1. TaPd2Cu (I4/mmm): r²SCAN E_compound − E_competing phases 26 meV per atom, DOS at the Fermi level 0.44 per eV per atom
2. LaPt3Be2 (P6/mmm): r²SCAN E_compound − E_competing phases -39 meV per atom, DOS at the Fermi level 0.30 per eV per atom
3. Na3Li2Cu5O6F2 (P2_1/m): r²SCAN E_compound − E_competing phases 48 meV per atom, cohesive energy 3.97 eV atom⁻¹, DOS at the Fermi level 0.13 per eV per atom
4. Li2Ti4N5 (P-3m1): r²SCAN E_compound − E_competing phases 26 meV per atom, DOS at the Fermi level 0.26 per eV per atom